Within DFT-HSE06, F_i defect in amorphous In-Ga-Zn oxide, cation ratio In:Ga:Zn = 2:3:1 (mean over 3 sites with 2 In around the defect's anion) (remark: a learned potential made the glass; not checked against measurements; a lower hop is often missed; one hop doesn't show how mobile it is) is found to have a lowest single-hop barrier (charge -1, F moves to another place) of 1.23 eV.
an O vacancy in amorphous In-Sn-Zn oxide (In:Sn:Zn = 1:1:1) (mean over sites) was studied in HISS (remark: a learned potential made the glass; not checked against measurements), where its lowest single-hop barrier (charge +2, the vacancy moves) equals 0.67 eV.
O interstitial in an amorphous In-Ga mixed oxide (In:Ga = 1:2 by moles of metal) (mean over sites) was studied in DFT-r2SCAN (remark: a learned potential made the glass; not checked against measurements; it may sooner change its charge at most sites; a lower hop is often missed), where its lowest single-hop barrier (charge 0, the O-O bond passes to another pair of O) equals 1.11 eV.
H interstitial in an amorphous In-Ge mixed oxide (In:Ge = 5:1 by moles of metal) (mean over sites) was studied in DFT-HSE06 (remark: a learned potential made the glass; not checked against measurements), where its lowest single-hop barrier (charge +1, the proton moves to another O) equals 0.69 eV.
Within HSE06 (relaxed in HSE06), interstitial O in amorphous InGaZnO4 of low density (5.24 g/cm³) (mean over sites) (remark: a learned potential made the glass; not checked against measurements; it may sooner change its charge at some sites; a lower hop is often missed; the sites that gave a value needn't be typical) is found to have a lowest single-hop barrier (charge -2, the spare oxide ion moves on) of 0.90 eV.
Within DFT-HSE06, interstitial O₂ in an amorphous In–Ga–Zn oxide with atomic ratio In:Ga:Zn = 1:4:1 (mean over sites beside voids) (remark: a learned potential made the glass; not checked against measurements; it may sooner change its charge at most sites; a lower hop is often missed; one hop doesn't show how mobile it is) is found to have a lowest single-hop barrier (charge 0, O2 moves to another place) of 2.27 eV.
F_O in amorphous In-Ga-Zn-O (In:Ga:Zn = 5:1:6) (mean over sites) was studied in DD-PBE0 (remark: a learned potential made the glass; not checked against measurements; a lower hop is often missed; one hop doesn't show how mobile it is), where its lowest single-hop barrier (charge +1, F moves to another place) equals 1.74 eV.
oxygen vacancy in amorphous In–Ga–O (In:Ga = 1:1) (mean over 4 sites with 3 In + 1 Ga around the O site) was studied in DFT-HSE06 (remark: a learned potential made the glass; not checked against measurements), where its lowest single-hop barrier (charge +2, the vacancy moves) equals 0.71 eV.
interstitial N₂ in an amorphous In–Ga–Zn oxide with atomic ratio In:Ga:Zn = 10:1:1 (mean over sites beside voids) was studied in DD-PBE0 (remark: a learned potential made the glass; not checked against measurements; a lower hop is often missed; one hop doesn't show how mobile it is), where its lowest single-hop barrier (charge 0, N2 moves to another place) equals 1.31 eV.
a single H substituting for one O in amorphous In–W oxide of composition In:W = 5:1 (mean over sites) was studied in HISS (remark: a learned potential made the glass; not checked against measurements; in r2SCAN it would probably ionise first at some sites), where its lowest single-hop barrier (charge +1, from H on metal to a hydroxyl) equals 1.34 eV and its lowest single-hop barrier (charge +1, H moves among the metals) equals 1.35 eV.
a single H substituting for one O in amorphous In–Si oxide of composition In:Si = 5:1 (mean over sites) was studied in DFT-HSE06 (remark: a learned potential made the glass; not checked against measurements; in r2SCAN it would probably ionise first at some sites), where its lowest single-hop barrier (charge +1, from H on metal to a hydroxyl) equals 1.19 eV and its lowest single-hop barrier (charge +1, H moves among the metals) equals 1.36 eV.
O interstitial in an amorphous In-Zn mixed oxide (In:Zn = 1:1 by moles of metal) (mean over sites) was studied in DFT-r2SCAN (remark: a learned potential made the glass; not checked against measurements; it may sooner change its charge at most sites; a lower hop is often missed), where its lowest single-hop barrier (charge 0, the O-O bond passes to another pair of O) equals 1.13 eV.
Within DFT-r2SCAN, F on O's site in amorphous Ga-Zn oxide (Ga:Zn = 1:5) (mean over sites) (remark: a learned potential made the glass; not checked against measurements; a lower hop is often missed; one hop doesn't show how mobile it is) is found to have a lowest single-hop barrier (charge +1, F moves to another place) of 1.30 eV.